Formula  Symmetry  Case  Functional  Result
Sb2Al3P5  I-4m2  at 3 GPa  MACE-MPA-0 (machine-learned potential)  volume per atom 22.8 Å^3/atom
Ga₅PBi₂Sb₂  R3m  -  WC  D(E) averaged from about 0.2 eV below to about 0.2 eV above EF 0.079 states/eV per atom